[r2SCAN+rVV10] Si36O75H6 model of amorphous SiO2 with a 1:6 OH-to-Si ratio, reaction Si-O + HCl → Si-Cl + H-O of one molecule with one Si-O bond, single site picked for low TS energy, d(Si–O) = 1.61 Å, attacked Si coordination 4 O, leaving O coordination 2 Si, ∠Si–O–Si = 140°, results for the product (remark: the glass is a bond-switching model): Si(attacked)–O(leaving) distance = 3.30 Å, distance from the molecule-derived Cl to the attacked Si site = 2.03 Å, distance between the Cl of the molecule and the transferred H = 2.62 Å, d(O_leaving–H_transferred) = 0.97 Å
[r2SCAN+rVV10] porous low-k organosilicate glass (SiCOH) with two methyl groups per three Si atoms (simulated as Si27C18O45H54), reaction Si-O + NH3 → Si-NH2 + H-O of one molecule with one Si-O bond, at one 1.63 Å bond picked for a low product, with the attacked Si bonded to 3 O and 1 C, and the leaving O to 2 Si at an angle of 138° to the bond, in the product (remark: the glass is a bond-switching model): Si(attacked)–O(leaving) distance = 3.66 Å, distance from the molecule-derived N to the attacked Si site = 1.74 Å, distance between the N of the molecule and the transferred H = 1.80 Å, d(O_leaving–H_transferred) = 0.99 Å
[r2SCAN+rVV10] fluorosilicate glass (SiOF) with 7% F (modelled as Si36F8O68), reaction Si-O + HCl → Si-Cl + H-O of one molecule with one Si-O bond, at one 1.63 Å bond picked for a low transition state, with the attacked Si bonded to 4 O, and the leaving O to 2 Si at an angle of 132° to the bond, at the transition state (remark: the glass is a bond-switching model; the highest of 2 saddles): Si(attacked)–O(leaving) distance = 2.21 Å, distance from the molecule-derived Cl to the attacked Si site = 2.12 Å, distance between the Cl of the molecule and the transferred H = 2.43 Å, d(O_leaving–H_transferred) = 0.98 Å
[r2SCAN+rVV10] low-density SiO2 glass, reaction Si-O + H2O → Si-OH + H-O of one molecule with one Si-O bond, one 1.61 Å bond taken as typical, in a 146° Si–O–Si linkage with 4 O on the attacked Si and 2 Si on the leaving-group O, once the product has formed (remark: the glass is a bond-switching model): Si(attacked)–O(leaving) distance = 3.47 Å, distance from the molecule-derived O to the attacked Si site = 1.63 Å, distance between the O of the molecule and the transferred H = 1.69 Å, d(O_leaving–H_transferred) = 0.98 Å
[r2SCAN+rVV10] phosphosilicate glass with one P to eight Si (modelled as Si32P4O74), reaction Si-O + H2O → Si-OH + H-O of one molecule with one Si-O bond, at one 1.62 Å bond picked as typical, with the attacked Si bonded to 4 O, and the leaving O to 2 Si at an angle of 137° to the bond, in the product (remark: the glass is a bond-switching model): Si(attacked)–O(leaving) distance = 3.55 Å, distance from the molecule-derived O to the attacked Si site = 1.59 Å, distance between the O of the molecule and the transferred H = 2.91 Å, d(O_leaving–H_transferred) = 1.02 Å
[r2SCAN+rVV10] amorphous SiOCN with 11 at.% H (Si40O40N18C10H14 model), reaction Si-O + NH3 → Si-NH2 + H-O of one molecule with one Si-O bond, in the reaction product, for a 1.62 Å bond chosen as representative, where the Si under attack was bound to 3 O and 1 N and the departing O to 2 Si at 120° to the bond (remark: the glass is a bond-switching model; the attacked bond doesn't fully break): Si(attacked)–O(leaving) distance = 1.83 Å, distance from the molecule-derived N to the attacked Si site = 1.73 Å, distance between the N of the molecule and the transferred H = 3.35 Å, d(O_leaving–H_transferred) = 0.99 Å
[r2SCAN+rVV10] organosilicate glass (SiCOH) with CH2 as a quarter of its bridges (modelled as Si32C16O48H32), reaction Si-O + HCl → Si-Cl + H-O of one molecule with one Si-O bond, at one 1.62 Å bond picked as typical, with the attacked Si bonded to 3 O and 1 C, and the leaving O to 2 Si at an angle of 142° to the bond, in the product (remark: the glass is a bond-switching model; the attacked bond doesn't fully break): Si(attacked)–O(leaving) distance = 1.79 Å, distance from the molecule-derived Cl to the attacked Si site = 2.31 Å, distance between the Cl of the molecule and the transferred H = 3.71 Å, d(O_leaving–H_transferred) = 1.01 Å
[r2SCAN+rVV10] carbon-doped oxide (SiCOH) with one CH3 per Si (amorphous Si22C22O33H66 model), reaction Si-O + HBr → Si-Br + H-O of one molecule with one Si-O bond, at one 1.64 Å bond picked for a low transition state, with the attacked Si bonded to O at 1.61, O at 1.64, O at 1.64 and C at 1.84 Å, and the leaving O to 2 Si at an angle of 127° to the bond, at the transition state (remark: the glass is a bond-switching model): Si(attacked)–O(leaving) distance = 2.07 Å, distance from the molecule-derived Br to the attacked Si site = 2.51 Å, distance between the Br of the molecule and the transferred H = 2.40 Å, d(O_leaving–H_transferred) = 0.98 Å